Calculated properties

Within r2SCAN-D4/SMD//B3LYP-D4 with 12 explicit outer waters, the aqueous equilibrium [Ga(H2O)6]³⁺ + C7H5N2⁻ ⇌ [Ga(C7H6N2)(OH)(H2O)4]²⁺ + H2O (ligand, in any protonation state: benzimidazole) (remark: the same calculation in ωB97M-V/SMD missed its lab check; the method's mean absolute error on like measurements is 2.9 log units) is found to have a base-10 logarithm of the binding constant K at 25 °C of 14.6. Within ωB97M-V/C-PCM//B3LYP-D4 with no outer waters, the ligand substitution [Pt(C2H8N2)(H2O)2]²⁺ + C2H8N2 ⇄ [Pt(C2H8N2)2]²⁺ + 2 H2O in aqueous medium (ligand, in any protonation state: ethylenediamine) (remark: the same calculation in ωB97M-V/SMD missed its lab check) is found to have a base-10 logarithm of the binding constant K at 25 °C of 32.8. Within ωB97M-V/SMD//B3LYP-D4 with no outer waters, the aqueous equilibrium [Al(H2O)6]³⁺ + C6H15NO3 ⇌ [Al(C6H15NO3)(H2O)5]³⁺ + H2O (ligand, in any protonation state: triethanolamine) (remark: this method missed its lab check; the method's mean absolute error on like measurements is 9.3 log units) is found to have a base-10 logarithm of the binding constant K at 25 °C of 13.6 and a standard Gibbs free energy of reaction at 25 °C of -77.8 kJ/mol. the aqueous equilibrium [FeI(H2O)5]²⁺ + I⁻ ⇌ [FeI2(H2O)4]⁺ + H2O was studied in ωB97M-V/SMD//B3LYP-D4 with 12 explicit outer waters (remark: this method missed its lab check; the method's mean absolute error on like measurements is 2.5 log units), where its base-10 logarithm of the binding constant K at 25 °C equals -4.8 and its standard Gibbs free energy of reaction at 25 °C equals 27.3 kJ/mol. Within r2SCAN-D4/SMD//B3LYP-D4 with 12 explicit outer waters, the aqueous equilibrium [Al(C3H2O4)2(H2O)2]⁻ + C3H2O4²⁻ ⇌ [Al(C3H2O4)3]³⁻ + 2 H2O (ligand, in any protonation state: malonate) (remark: the same calculation in ωB97M-V/SMD missed its lab check; the method's mean absolute error on like measurements is 2.9 log units) is found to have a base-10 logarithm of the binding constant K at 25 °C of -3.6. [Ti(H2O)6]³⁺ + NH2OH ⇌ [Ti(NH2OH)(H2O)5]³⁺ + H2O in water (ligand, in any protonation state: hydroxylamine) was studied in r2SCAN-D4/SMD//B3LYP-D4 with no outer waters (remark: the same calculation in ωB97M-V/SMD missed its lab check; the method's mean absolute error on like measurements is 10.1 log units), where its base-10 logarithm of the binding constant K at 25 °C equals 7.9. Within r2SCAN-D4/SMD//B3LYP-D4 with 12 explicit outer waters, the complex formation equilibrium [Ru(C2H8N2)2(H2O)2]³⁺ + C2H8N2 ⇄ [Ru(C2H8N2)3]³⁺ + 2 H2O in aqueous medium (ligand, in any protonation state: ethylenediamine) (remark: the same calculation in ωB97M-V/SMD missed its lab check; the method's mean absolute error on like measurements is 2.9 log units; a structure keeps a stray imaginary mode) is found to have a base-10 logarithm of the binding constant K at 25 °C of 13.4. Within DLPNO-CCSD(T)/CBS//B3LYP-D4 plus ωB97M-V/SMD solvation with no outer waters, the aqueous equilibrium [Au(NO3)(H2O)] + NO3⁻ ⇌ [Au(NO3)2]⁻ + H2O (ligand, in any protonation state: nitrate) (remark: the same calculation in ωB97M-V/SMD missed its lab check; the method's mean absolute error on like measurements is 9.5 log units) is found to have a base-10 logarithm of the binding constant K at 25 °C of 2.0. the aqueous equilibrium [CeF2(H2O)7]²⁺ + F⁻ ⇌ [CeF3(H2O)5]⁺ + 2 H2O was studied in PBE0-D3(BJ)/SMD//B3LYP-D4 with no outer waters (remark: the same calculation in ωB97M-V/SMD missed its lab check; the method's mean absolute error on like measurements is 10.0 log units), where its base-10 logarithm of the binding constant K at 25 °C equals 26.2. the complexation equilibrium [Ba(H2O)9]²⁺(aq) + C6H5O7³⁻(aq) ⇌ [Ba(C6H5O7)(H2O)5]⁻(aq) + 4 H2O (ligand, in any protonation state: citrate) was studied in LC-ωPBE-D3(BJ)/SMD//B3LYP-D4 with no outer waters (remark: the same calculation in ωB97M-V/SMD missed its lab check; the method's mean absolute error on like measurements is 10.4 log units), where its base-10 logarithm of the binding constant K at 25 °C equals 13.3. Within ωB97M-V/SMD//B3LYP-D4 with 12 explicit outer waters, the inner-sphere complexation of [RuI(H2O)5]²⁺ with I⁻ in water to give [RuI2(H2O)4]⁺ and H2O (remark: this method missed its lab check; the method's mean absolute error on like measurements is 2.5 log units) is found to have a base-10 logarithm of the binding constant K at 25 °C of 1.1 and a standard Gibbs free energy of reaction at 25 °C of -6.5 kJ/mol. [Ti(H2O)6]³⁺(aq) + C2H3O2⁻(aq) ⇌ [Ti(C2H3O2)(H2O)5]²⁺(aq) + H2O (ligand, in any protonation state: acetate) was studied in PBE0-D3(BJ)/SMD//B3LYP-D4 with 12 explicit outer waters (remark: the same calculation in ωB97M-V/SMD missed its lab check; the method's mean absolute error on like measurements is 3.3 log units), where its base-10 logarithm of the binding constant K at 25 °C equals 2.6. Within r2SCAN-D4/SMD//B3LYP-D4 with 12 explicit outer waters, the aqueous equilibrium [Zn(NH2OH)2(H2O)4]²⁺ + NH2OH ⇌ [Zn(NH2OH)3(H2O)3]²⁺ + H2O (ligand, in any protonation state: hydroxylamine) (remark: the same calculation in ωB97M-V/SMD missed its lab check; the method's mean absolute error on like measurements is 2.9 log units; a structure keeps a stray imaginary mode) is found to have a base-10 logarithm of the binding constant K at 25 °C of 1.2. Within ωB97M-V/SMD//B3LYP-D4 with no outer waters, the aqueous equilibrium [Sc(H2O)7]³⁺ + Cl⁻ ⇌ [ScCl(H2O)5]²⁺ + 2 H2O (remark: this method missed its lab check; the method's mean absolute error on like measurements is 9.3 log units) is found to have a base-10 logarithm of the binding constant K at 25 °C of 9.8 and a standard Gibbs free energy of reaction at 25 °C of -55.8 kJ/mol. Within ωB97M-V/SMD//B3LYP-D4 with 12 explicit outer waters, the complex-formation equilibrium Sc(C2O4)(H2O)5⁺ + C2O4²⁻ = Sc(C2O4)2(H2O)3⁻ + 2 H2O in aqueous medium (ligand, in any protonation state: oxalate) (remark: this method missed its lab check; the method's mean absolute error on like measurements is 2.5 log units) is found to have a base-10 logarithm of the binding constant K at 25 °C of 7.3 and a standard Gibbs free energy of reaction at 25 °C of -41.9 kJ/mol. Within PBE0-D3(BJ)/SMD//B3LYP-D4 with no outer waters, [Cr(C2H3N3)(H2O)5]³⁺ + C2H3N3 ⇌ [Cr(C2H3N3)2(H2O)4]³⁺ + H2O in water (ligand, in any protonation state: 1,2,4-triazole) (remark: the same calculation in ωB97M-V/SMD missed its lab check; the method's mean absolute error on like measurements is 10.0 log units) is found to have a base-10 logarithm of the binding constant K at 25 °C of 4.4. the reaction of aqueous Zn(NO3)2(H2O)4 with NO3⁻ to form Zn(NO3)3(H2O)3⁻ and H2O (ligand, in any protonation state: nitrate) was studied in ωB97M-V/C-PCM//B3LYP-D4 with no outer waters (remark: the same calculation in ωB97M-V/SMD missed its lab check), where its base-10 logarithm of the binding constant K at 25 °C equals 1.0. the aqueous equilibrium [Ge(H2O)4]²⁺ + H3SiO4⁻ ⇌ [Ge(H3SiO4)(H2O)3]⁺ + H2O (ligand, in any protonation state: silicate) was studied in PBE0-D3(BJ)/SMD//B3LYP-D4 with no outer waters (remark: the same calculation in ωB97M-V/SMD missed its lab check; the method's mean absolute error on like measurements is 10.0 log units), where its base-10 logarithm of the binding constant K at 25 °C equals 24.3. Within LC-ωPBE-D3(BJ)/SMD//B3LYP-D4 with no outer waters, the aqueous complexation reaction [Y(H2O)8]³⁺ + C2H6O7P2²⁻ = [Y(C2H6O7P2)(H2O)7]⁺ + H2O (ligand, in any protonation state: 1-hydroxyethane-1,1-diphosphonate) (remark: the same calculation in ωB97M-V/SMD missed its lab check; the method's mean absolute error on like measurements is 10.4 log units) is found to have a base-10 logarithm of the binding constant K at 25 °C of 14.9. the solution-phase equilibrium NO3⁻ + [VO(H2O)5]²⁺ ⇌ [VO(NO3)(H2O)4]⁺ + H2O (solvent: water) (ligand, in any protonation state: nitrate) was studied in LC-ωPBE-D3(BJ)/SMD//B3LYP-D4 with no outer waters (remark: the same calculation in ωB97M-V/SMD missed its lab check; the method's mean absolute error on like measurements is 10.4 log units), where its base-10 logarithm of the binding constant K at 25 °C equals 2.4. Within ωB97M-V/SMD//B3LYP-D4 with 12 explicit outer waters, [Mn(H2O)6]³⁺ + C2H4O7P2⁴⁻ ⇌ [Mn(C2H5O7P2)(OH)(H2O)3]⁻ + 2 H2O (aq) (ligand, in any protonation state: 1-hydroxyethane-1,1-diphosphonate) (remark: this method missed its lab check; the method's mean absolute error on like measurements is 2.5 log units) is found to have a base-10 logarithm of the binding constant K at 25 °C of 27.8 and a standard Gibbs free energy of reaction at 25 °C of -158.9 kJ/mol. the solution-phase equilibrium CN⁻ + [Fe(CN)(H2O)5]²⁺ ⇌ [Fe(CN)2(H2O)4]⁺ + H2O (solvent: water) (ligand, in any protonation state: cyanide) was studied in PBE0-D3(BJ)/SMD//B3LYP-D4 with 12 explicit outer waters (remark: the same calculation in ωB97M-V/SMD missed its lab check; the method's mean absolute error on like measurements is 3.3 log units; a structure keeps a stray imaginary mode), where its base-10 logarithm of the binding constant K at 25 °C equals 1.5. the aqueous equilibrium [Co(C2H8N2)(H2O)4]³⁺ + C2H8N2 ⇌ [Co(C2H8N2)2(H2O)2]³⁺ + 2 H2O (ligand, in any protonation state: ethylenediamine) was studied in ωB97M-V/SMD//B3LYP-D4 with 12 explicit outer waters (remark: this method missed its lab check; the method's mean absolute error on like measurements is 2.5 log units; a structure keeps a stray imaginary mode), where its base-10 logarithm of the binding constant K at 25 °C equals 19.1 and its standard Gibbs free energy of reaction at 25 °C equals -109.0 kJ/mol. Within r2SCAN-D4/SMD//B3LYP-D4 with no outer waters, [Ru(C6H5N3)(H2O)5]³⁺ + C6H5N3 ⇌ [Ru(C6H5N3)2(H2O)4]³⁺ + H2O in water (ligand, in any protonation state: benzotriazole) (remark: the same calculation in ωB97M-V/SMD missed its lab check; the method's mean absolute error on like measurements is 10.1 log units) is found to have a base-10 logarithm of the binding constant K at 25 °C of 8.6. the aqueous equilibrium [Cr(H2O)6]³⁺ + Br⁻ ⇌ [CrBr(H2O)5]²⁺ + H2O was studied in PBE0-D3(BJ)/SMD//B3LYP-D4 with no outer waters (remark: the same calculation in ωB97M-V/SMD missed its lab check; the method's mean absolute error on like measurements is 10.0 log units), where its base-10 logarithm of the binding constant K at 25 °C equals 9.1. the aqueous equilibrium [Hg(SO4)(H2O)5] + SO4²⁻ ⇌ [Hg(SO4)2(H2O)4]²⁻ + H2O (ligand, in any protonation state: sulfate) was studied in ωB97M-V/SMD//B3LYP-D4 with no outer waters (remark: this method missed its lab check; the method's mean absolute error on like measurements is 9.3 log units), where its base-10 logarithm of the binding constant K at 25 °C equals 7.3 and its standard Gibbs free energy of reaction at 25 °C equals -41.5 kJ/mol. Within ωB97M-V/SMD//B3LYP-D4 with 12 explicit outer waters, the ligand substitution [Co(H2O)6]²⁺ + C6H18N4 ⇄ [Co(C6H18N4)(H2O)2]²⁺ + 4 H2O in aqueous medium (ligand, in any protonation state: triethylenetetramine) (remark: this method missed its lab check; the method's mean absolute error on like measurements is 2.5 log units) is found to have a base-10 logarithm of the binding constant K at 25 °C of 19.3 and a standard Gibbs free energy of reaction at 25 °C of -110.2 kJ/mol. the reaction of aqueous Co(C2H3O2)2(H2O)4 with C2H3O2⁻ to form Co(C2H3O2)3(H2O)3⁻ and H2O (ligand, in any protonation state: acetate) was studied in ωB97M-V/C-PCM//B3LYP-D4 with no outer waters (remark: the same calculation in ωB97M-V/SMD missed its lab check), where its base-10 logarithm of the binding constant K at 25 °C equals 6.7. the aqueous equilibrium [Sn(H2O)5]²⁺ + NH2OH ⇌ [Sn(NH2OH)(H2O)4]²⁺ + H2O (ligand, in any protonation state: hydroxylamine) was studied in ωB97M-V/SMD//B3LYP-D4 with 12 explicit outer waters (remark: this method missed its lab check; the method's mean absolute error on like measurements is 2.5 log units), where its base-10 logarithm of the binding constant K at 25 °C equals 0.4 and its standard Gibbs free energy of reaction at 25 °C equals -2.4 kJ/mol. Within DLPNO-CCSD(T)/CBS//B3LYP-D4 plus ωB97M-V/SMD solvation with no outer waters, the aqueous equilibrium [Pd(H2O)4]²⁺ + Br⁻ ⇌ [PdBr(H2O)3]⁺ + H2O (remark: the same calculation in ωB97M-V/SMD missed its lab check; the method's mean absolute error on like measurements is 9.5 log units) is found to have a base-10 logarithm of the binding constant K at 25 °C of 18.5. ligand substitution in water (C6H4O2²⁻ + [Mo(H2O)6]³⁺ ⇌ [Mo(C6H4O2)(H2O)4]⁺ + 2 H2O) (ligand, in any protonation state: catecholate) was studied in r2SCAN-D4/SMD//B3LYP-D4 with 12 explicit outer waters (remark: the same calculation in ωB97M-V/SMD missed its lab check; the method's mean absolute error on like measurements is 2.9 log units), where its base-10 logarithm of the binding constant K at 25 °C equals 21.4. [Mn(H2O)6]³⁺(aq) + C2H4NO2⁻(aq) ⇌ [Mn(C2H5NO2)(OH)(H2O)4]²⁺(aq) + H2O (ligand, in any protonation state: glycinate) was studied in r2SCAN-D4/SMD//B3LYP-D4 with 12 explicit outer waters (remark: the same calculation in ωB97M-V/SMD missed its lab check; the method's mean absolute error on like measurements is 2.9 log units), where its base-10 logarithm of the binding constant K at 25 °C equals 12.8.